second transition state in the aqueous cleavage of the Y-O bond of Y(OH)$_2$(H$_2$O)-OSi(OH)$_3$ (a cluster model of Y silicate) by HF, 3 further explicit waters, etchant at 1 mol/L, a path on which the metal first binds the new group; at this point: Y-O breaks by ωB97M-V/SMD//B3LYP-D4 -> Wiberg bond index of the Y–O bond to the leaving group 0.08, IAO charge on the central Y atom 1.49 e, IAO partial charge of the leaving oxygen atom -1.05 e